ReO3-type ScF3 (100) on top of B1 LiF (100) by r2SCAN+rVV10 -> work of separation 0.205 J/m², shortest distance across 1.93 Å, interface dipole -0.0366 eV
Pa-3 PdAs2(100) on Fm-3m ZrN(100) by r2SCAN+rVV10 -> work of separation 1.83 J/m², shortest distance across 2.63 Å, contact potential 3.05 eV
monoclinic In3CdGeN5 in P2_1 by an estimate of the branch point (r2SCAN) -> height of the branch point above the valence-band top 1.42 eV
orthorhombic Re3TaB2 in Fmm2 by r²SCAN -> net magnetic moment 0.00 μB/atom
Si0.8125Ge0.1875/Si on Si(110) by HSE06 + spin-orbit coupling -> electron barrier from the first layer into the second -0.0391 eV, hole barrier from the first layer into the second 0.207 eV, calculated first layer's gap 0.955 eV, calculated second layer's gap 1.12 eV
D8m W5Si3 (110) on top of tetragonal TeO2 (110) by r2SCAN+rVV10 (remark: this method failed a lab check: work of separation) -> work of separation 2.88 J/m²
Pnma TiSi(001) on Fm-3m SrS(100), fit 2 by r2SCAN+rVV10 -> shortest distance across 2.57 Å, interface dipole 1.24 eV
hexagonal Mn5Ge3 (0001) on InSe (0001) [P6_3/mmc] by r2SCAN+rVV10 with HSE06 band edges (remark: this method failed a lab check: a barrier's change between two metals on one substrate) -> electron barrier 0.656 eV, hole barrier 0.466 eV
cubic FeNi3 (100) on top of cubic CaO (100) by r2SCAN+rVV10 -> shortest distance across 2.16 Å, interface dipole 3.39 eV
Mo(110) on Ga2O3(100) (β-gallia structure) by r2SCAN+rVV10 with HSE06 band edges -> electron barrier 0.0388 eV
cubic SiO2 in Fd-3m by r²SCAN -> formation energy -3.00 eV/atom; vs experimental value: formation enthalpy -209.3 kcal/mol (β-cristobalite, 298 K)
P4/nmm LiOH(001) on R-3m CdCN2(01-12) by r2SCAN+rVV10 with HSE06 band edges -> valence offset (film less substrate) -1.88 eV, conduction offset (film less substrate) 0.714 eV